Simulation summary

Calculations on Mg and Si co-doped wurtzite GaN (8.33% and 8.33% of cation sites, respectively) (single-domain (0001) epitaxial film, 0% biaxial strain, alloy modeled by one Ga40Mg4Si4N48 SQS) with r2SCAN meta-GGA (remark: the same calculation in r2SCAN+rVV10 missed its lab check) yield an effective d33 of a film clamped by its substrate, along the film normal of 1.97 pm/V.

With DD-PBE0 on HSE06 geometries, we obtain for the (Ti(Si) + V(C)) complex in 4H-CSi (P63mc) (4H polytype, charge -1, spin 1/2, on the hexagonal site of C and the quasi-cubic site of Si, about Cs symmetry, nucleus: C with 4 Si at 1.88 to 1.93 Å, 3.42 Å from the atom with the most spin, mean of 2 alike) a ¹³C isotropic hyperfine parameter a_iso of 45.9 MHz, an anisotropic ¹³C HFC A_aniso (A∥ = A_iso + 2A_aniso) of 5.79 MHz and an atomic spin population (Voronoi partitioning) of 0.066 electrons.

Calculations on the reaction Si-H* + Ru(PhEt)(Et-chd) → Si-Ru(Et-chd)(PhEt·H)* (Ru(PhEt)(Et-chd) = (1-ethyl-1,4-cyclohexadiene)(ethylbenzene)ruthenium) on H-capped silicon (100)-(2×1) surface, one H on each atom of the dimers (in-plane cell area 1.18 nm², pressure of the gas 10 Pa) with transition-state theory on r2SCAN+rVV10 (remark: this method missed its lab check on sticking probabilities; a higher saddle may lie on the way; a lower path may exist; crowded by its periodic images; the path runs on past a lower product; the product can fall back, so it assumes a further step that takes 1 s; with estimated vibrations) yield a log10 of the site-normalised net rate (s⁻¹) at 150 °C, parallel reactions not considered of -19.9, a log10 of the site-normalised net rate (s⁻¹) at 250 °C, parallel reactions not considered of -19.4, a log10 of the site-normalised net rate (s⁻¹) at 350 °C, parallel reactions not considered of -19.0 and a log10 of the site-normalised net rate (s⁻¹) at 450 °C, parallel reactions not considered of -18.7.

With scalar-relativistic r2SCAN, we obtain for the carbon–krypton neutral-atom pair in isolation (pair potential normalized to the Coulomb repulsion of the bare nuclei, lowest electronic state obtained) (remark: not checked against measurements) a screening function φ(0.125 Å) of 0.409, a screening function φ(0.15 Å) of 0.354, a screening function φ(0.2 Å) of 0.272, a screening function φ(0.25 Å) of 0.218, a screening function φ(0.3 Å) of 0.179 and a screening function φ(0.35 Å) of 0.145.

Calculations on the gas-phase ion-pair formation e⁻ + SnMe(NMe2) → Sn(NMe2)⁺ + CH3⁻ + e⁻ with B2GP-PLYP-D3(BJ)//ωB97X-D3(BJ) (remark: not checked against measurements) yield a thermochemical threshold at 0 K of 8.68 eV.

Calculations on gaseous Ru(O2CH)2 (name: bis(formato)ruthenium) with binary-encounter-Bethe (BEB) theory on Hartree-Fock orbitals with an ωB97M-V threshold (remark: not checked against measurements; Hartree-Fock's electronic state may differ from DFT's) yield a total electron-impact ionization cross section at the peak of 13.2 Å² and an electron energy at the peak of the ionisation cross section of 96 eV.

Calculations on an N DB with two Si back bonds near the Si3N4/(111) Si interface (0.8 Å into the a-Si3N4 from interface 1) with HSE06 hybrid DFT (remark: one site in one model) yield an integrated spin density in charge state -1 of 0.00 μB, a d_min of the N atom (bond to Si, q = -1) of 1.647 Å and a q_IAO(N), charge state -1 of -1.17 e.

Calculations on W(In) in monoclinic GaInO4Zn (P2/m) (Ga and Zn ordered in rows, charge +3, on the In site with 6 O at 2.15 to 2.21 Å, atom: O with 1 W at 1.87 Å, 1 Zn at 2.15 Å and 2 In at 2.30 to 2.48 Å, 1.9 Å from the defect) with r2SCAN ΔSCF (remark: such values missed their lab check) yield a ΔEB(O 1s) relative to the same site in the perfect lattice of 1.59 eV, an O 1s core-level binding energy shift relative to the average over O sites in the perfect crystal of 1.36 eV, an initial-state contribution to the O 1s core-level shift relative to the same site in the perfect crystal of 1.82 eV and a screening contribution to the O 1s binding-energy shift with respect to the corresponding site in the pristine crystal of -0.23 eV.